Relaxed structures from a DFT study of the aqueous cleavage of the Sn-O bond of SnF3-OSn(OH)3 (a cluster model of SnO2) by F⁻; 3 further explicit waters

They can include metastable forms and fragments. Learned potentials proposed many of the starting structures.

The reactants' complex (4 F, 9 H, 7 O and 2 Sn atoms, charge -1, singlet), relaxed in B3LYP-D4 in a continuum of water:
22
pbc="F F F"
O -2.189 -1.714 -1.922
Sn -1.536 -0.945 -0.198
O -0.084 -1.904 0.814
O -3.102 -1.425 1
O 0.131 -0.273 -1.397
Sn 1.84 0.833 -0.916
F 2.994 -0.34 -2.037
F 3.366 1.991 -0.373
F 1.445 2.026 -2.46
F 1.724 1.203 2.621
O 2.087 -0.275 0.8
O -1.761 1.028 0.174
O 0.559 2.15 0.279
H -0.399 1.798 0.282
H -0.413 -2.241 1.664
H -3.255 -2.383 1.011
H 1.374 -0.965 0.868
H -0.072 -0.256 -2.347
H -2.412 1.199 0.875
H 0.853 2.113 1.217
H -3.067 -2.112 -1.797
H 1.919 0.491 1.843

The products' complex (4 F, 9 H, 7 O and 2 Sn atoms, charge -1, singlet), relaxed in B3LYP-D4 in a continuum of water:
22
pbc="F F F"
O -0.796 0.943 1.366
Sn -1.573 -0.907 1.079
O -1.761 -2.222 2.571
O 0.598 -1.43 1.155
O -1.647 -1.434 -0.833
Sn 1.772 0.948 -1.8
F 0.594 -0.65 -2.163
F 1.054 1.804 -3.452
F 3.256 0.093 -2.828
F 2.879 2.573 -1.43
O 0.116 1.949 -0.818
O -3.527 -0.384 1.141
O 2.262 0.099 -0.024
H -1.486 1.555 1.673
H -0.898 -2.582 2.834
H 1.255 -0.799 0.678
H -0.236 1.545 0.057
H -0.809 -1.199 -1.293
H 2.677 0.732 0.584
H 0.8 -2.327 0.842
H -3.874 -0.428 2.046
H -0.656 2.121 -1.384

An intermediate (4 F, 9 H, 7 O and 2 Sn atoms, charge -1, singlet), relaxed in B3LYP-D4 in a continuum of water:
22
pbc="F F F"
O 2.037 0.722 2.123
Sn 1.066 1.108 0.395
O 0.819 3.113 0.537
O -0.138 1.194 -1.434
O 0.668 -0.982 0.176
Sn -0.982 -2.232 -0.262
F 0.116 -3.273 -1.576
F -0.339 -3.408 1.221
F -2.562 -3.424 -0.542
F -2.048 -1.162 1.114
O -0.877 1.104 1.48
O 2.774 1.005 -0.674
O -1.588 -0.87 -1.656
H 1.432 0.76 2.879
H 1.586 3.567 0.153
H -0.765 0.385 -1.588
H -1.467 1.838 1.238
H 1.333 -1.469 0.692
H -1.57 -1.241 -2.553
H -0.68 2 -1.482
H 2.589 1.003 -1.626
H -1.406 0.259 1.386

An intermediate (4 F, 9 H, 7 O and 2 Sn atoms, charge -1, singlet), relaxed in B3LYP-D4 in a continuum of water:
22
pbc="F F F"
O -0.399 0.35 -4.047
Sn -0.405 0.316 -2.045
O -2.337 -0.085 -1.779
O 0.822 -1.156 -1.565
O -0.785 0.176 0.625
Sn 0.91 0.584 2.018
F 1.143 2.298 0.979
F 0.429 -1.144 2.937
F 2.342 1.045 3.322
F -0.465 1.505 3.122
O 2.07 -0.464 0.744
O 0.141 2.16 -1.57
O -1.369 -2.249 1.188
H 0.482 0.546 -4.405
H -2.796 -0.088 -2.636
H 1.283 -0.947 -0.708
H -1.551 0.75 0.806
H 0.492 2.224 -0.654
H -0.998 -2.861 0.533
H -1.11 -0.791 0.763
H -0.726 -2.237 1.927
H 2.824 0.069 0.445

A reactant or product on its own (3 F, 3 H, 4 O and 2 Sn atoms, singlet), relaxed in B3LYP-D4 in a continuum of water:
12
pbc="F F F"
O 1.405 0.342 2.378
Sn 0.069 -0.42 1.141
O -1.552 -0.878 2.164
O 0.621 -1.93 -0.001
O -0.396 0.989 -0.194
Sn -0.381 1.027 -2.115
F -0.782 2.805 -2.762
F -1.673 -0.108 -3.007
F 1.302 0.576 -2.963
H 2.211 0.614 1.904
H -1.67 -0.295 2.935
H 0.848 -2.72 0.52
